compound; symmetry; case; theory; remark; ⁴⁷Ti Fermi contact term a_iso [MHz]
rutile titania; P42/mnm; Tc-on-Ti substitution (Tc_Ti), charge -1, spin 1, about D2h symmetry, nucleus: Ti with 6 O at 1.86 to 2.05 Å, 2.84 Å from the atom with the most spin, mean of 2 alike; r²SCAN on HSE06 geometries; "hardly checked against measurements for such a metal; much of the isotropic part may be the PAW potential's error; the orbital term is left out, and may be large; in a test radical the isotropic part was over 25% off the all-electron value"; -0.84